Computed values

Sr2Zn3CdO6 in C2
functional: DFT-HSE06
⟨d⟩ from the Sr site to its 8 NNs: 2.711 Å